Simulation summary

ZrIr (Cmcm), no spin; r²SCAN; ρ$_{calc}$: 12.93 g cm⁻³; crystal binding energy relative to isolated atoms: 7.35 eV atom⁻¹; N(E$_{F}$): 0.64 per eV per atom
Al$_{2}$BeTe$_{4}$ (#82); r²SCAN; elastic shear modulus: 25 GPa; modulus of elasticity in tension: 63 GPa
YLaTe$_{3}$ (#63); Boltzmann equation in r2SCAN; proportion of κ$_{L}$ due to wave-like phonon tunnelling at 300 K (Boltzmann equation, r2SCAN): 11.74 %; ratio of maximum to minimum directional lattice thermal conductivity at 300 K from the Boltzmann transport equation with the r2SCAN functional: 1.76; lattice contribution to the thermal conductivity along the least conducting axis at 300 K, calculated by solving the BTE with the r²SCAN functional: 0.90 W/(m K); r2SCAN Boltzmann-equation mean phonon linewidth relative to frequency at 300 K: 2.73 %; r2SCAN direction-averaged lattice thermal conductivity κ$_{L}$ at 300 K: 1.2 W/(m K)
ZnHgTeS (#160); HSE06+D3; calculated energy band gap: 0.63 eV